PBEsol gives ZnGaScO4 [#160] an energy of formation of -2.43 eV per atom. revPBE predicts that SnIn [#67] has an energy of formation of 0.04 eV per atom. WC predicts that NbZrHf2O8 [#25] (remark: doubtful: it includes the strain energy of another functional's geometry) has an energy of formation of -3.26 eV per atom. PBE predicts that Nb2TaCN2 [#71] (remark: doubtful: it includes the strain energy of another functional's geometry) has an energy of formation of -1.00 eV per atom. PET-MAD-S 1.6 (machine-learned potential) predicts that AgLi3H8N4 [I-4] has an energy of formation of -0.39 eV per atom. vdW-DF-cx gives WCr3O12 [Pm] (remark: doubtful: it includes the strain energy of another functional's geometry) an energy of formation of -1.84 eV per atom. PBE gives TaSi3C4 [P3m1] an energy of formation of -0.13 eV per atom. PET-MAD-S 1.6 (machine-learned potential) gives Zr2CN [#74] an energy of formation of -1.58 eV per atom. PBE+D3(BJ) predicts that Ga4SbAs2P [#111] (remark: doubtful: it includes the strain energy of another functional's geometry) has an energy of formation of -0.26 eV per atom. r2SCAN gives TaWSi2C4 [P3m1] an energy of formation of 0.05 eV per atom. PBE predicts that CsTi2P2 [I4/mmm] has an energy of formation of -0.81 eV per atom. r2SCAN gives PbLi2Si [#194] an energy of formation of 0.09 eV per atom.